Calculations on an M-phase (P21/c) Hf0.5Zr0.5O2 (-101) film with 8 layers of metal ions and vacuum on both sides (Hf and Zr in alternate planes, with 3 HCl taken up on each face per 35 Å² cell) with r2SCAN+rVV10 (remark: not checked against measurements) yield a magnitude of the lateral cation–anion polar displacement at the film's mid-thickness of 0.020 Å and an unsigned cation–anion polar displacement along the film normal at mid-thickness of 0.000 Å. With r2SCAN+rVV10, we obtain for a free-standing (-101) film of 8 cation layers cut from monoclinic (P21/c) HfO2 (with 1 × (3 O replaced by 2 N) on each face per 35 Å² cell) (remark: not checked against measurements) a magnitude of the lateral cation–anion polar displacement at the film's mid-thickness of 0.056 Å and an unsigned cation–anion polar displacement along the film normal at mid-thickness of 0.000 Å. With r2SCAN+rVV10, we obtain for a free-standing (100) film of 6 cation layers cut from α-PbO2-type (Pbcn) TiO2 (indexed on a 4.5 × 5.5 × 4.9 Å cell, bare) (remark: not checked against measurements) a magnitude of the lateral cation–anion polar displacement at the film's mid-thickness of 0.023 Å and an unsigned cation–anion polar displacement along the film normal at mid-thickness of 0.000 Å. With r2SCAN+rVV10, we obtain for a t-ZrO2 (112) slab in vacuum (P42/nmc, 8 cation layers) (indexed on a 3.6 × 3.6 × 5.2 Å cell, with 1 H2O taken up on each face per 37 Å² cell) (remark: not checked against measurements; it may have no barrier to the lower form; only metastable) a magnitude of the lateral cation–anion polar displacement at the film's mid-thickness of 0.031 Å and an unsigned cation–anion polar displacement along the film normal at mid-thickness of 0.001 Å. With r2SCAN+rVV10, we obtain for a freestanding Ga2O3 membrane with (001) faces and 3 cation layers, taken from the β polymorph (C2/m) (indexed on a 12.2 × 3.0 × 5.8 Å cell, bare) (remark: not checked against measurements; it may have no barrier to the lower form; only metastable) a magnitude of the lateral cation–anion polar displacement at the film's mid-thickness of 0.008 Å and an unsigned cation–anion polar displacement along the film normal at mid-thickness of 0.023 Å.